Compound & Symmetry & Method & Result \\
\hline
ABW-type CsZnPO$_{4}$ & P2$_{1}$/c & r²SCAN shifted to the HSE06 gap & direct absorption edge (α = 1 μm⁻¹) 6.76 eV; computed onset–gap separation (E$_{onset}$ − E$_{gap}$) 0.78 eV; direct absorption edge (α = 10 μm⁻¹) 7.57 eV; direct optical absorption coefficient α at λ = 589 nm 0.00 per μm; ideal solar cell efficiency for a 0.5 μm thick absorber with direct absorption only 0.0 % \\
SrAg2As2 & I4/mmm & r²SCAN & Fermi-level DOS projected onto Sr 4d orbitals (per eV per Sr atom) 0.30; Fermi-level DOS projected onto Ag 4d orbitals (per eV per Ag atom) 0.060; Fermi-level DOS projected onto As 4s orbitals (per eV per As atom) 0.062; Fermi-level DOS projected onto As 4p orbitals (per eV per As atom) 0.49 \\
SrRhAsF & P4/nmm & HSE06 & computed bandgap 0.0 eV \\
tetragonal Ni$_{2}$TaIn & P4/mmm & r²SCAN & ħω_p 4.58 eV; rms electron group velocity at E$_{F}$ 5.42 ×10⁵ m/s; product of resistivity and mean free path 13.4 ×10⁻¹⁶ Ω m²; minimum plasma frequency 4.29 eV; plasma frequency along the direction where it is highest 5.12 eV; resistivity scaling figure of merit ρλ for the best axis 11.1 ×10⁻¹⁶ Ω m² \\
Li4YSbO6 & C2 & r²SCAN & E$_{hull}$ 45 meV/atom; cohesive energy of the solid 4.87 eV per atom; D$_{calc}$ 4.33 g cm⁻³; ΔE$_{f}$ with SOC -2.366 eV per atom \\
tetragonal MgPd$_{5}$Se & P4/mmm & r²SCAN & mean atomic volume 16 Å³ per atom \\
tetragonal BaSr$_{2}$In$_{3}$ & P4/mmm & r²SCAN & imaginary part of the dielectric constant due to interband transitions at 0.5 eV 32; imaginary part of the dielectric constant due to interband transitions at 0.75 eV 20; imaginary part of the dielectric constant due to interband transitions at 1 eV 18; imaginary part of the dielectric constant due to interband transitions at 1.25 eV 18; imaginary part of the dielectric constant due to interband transitions at 1.5 eV 18; imaginary part of the dielectric constant due to interband transitions at 2 eV 12 \\
monoclinic MnFeCl$_{6}$ & C2/m & r²SCAN+U+rVV10 shifted to the HSE06 gap & refractive index in the long-wavelength limit 2.17; electronic dielectric constant 4.72; index of refraction at 589 nm 2.50; optical birefringence (λ → ∞) 0.089; double refraction for 589 nm light 0.062; direct absorption edge (α = 1 μm⁻¹) 1.92 eV \\
hexagonal Zr$_{5}$In$_{3}$Ga & P6$_{3}$/mcm & r²SCAN & average Bader charge of Zr 1.10 e; average Bader charge of In -1.40 e; average Bader charge of Ga -1.29 e \\
monoclinic Zr$_{2}$V$_{2}$C$_{3}$ & C2/m & r²SCAN & shear modulus 119 GPa; Young's modulus (Y) 300 GPa; Poisson's ratio (μ) 0.26; D$_{calc}$ 6.11 g cm⁻³; incompressibility K 209 GPa; universal anisotropy index A^U 0.07 \\
NbON & Fdd2 & r²SCAN shifted to the HSE06 gap & computed onset–gap separation (E$_{onset}$ − E$_{gap}$) 0.16 eV; direct absorption edge (α = 10 μm⁻¹) 2.91 eV; direct optical absorption coefficient α at λ = 589 nm 0.00 per μm; ideal solar cell efficiency for a 0.5 μm thick absorber with direct absorption only 15.5 % \\
Cs$_{2}$AgSbCl$_{6}$ double perovskite & - & HSE06 & computed bandgap 2.1 eV \\